First-principles data

- Y3AlInN5 (Imm2, No. 44): DFT (r2SCAN) (remark: doubtful: the cell and its end members may not have kept one structure) excess enthalpy over a mechanical mixture of Immm Y3In2N5 and Immm Y3Al2N5 4.558 meV/atom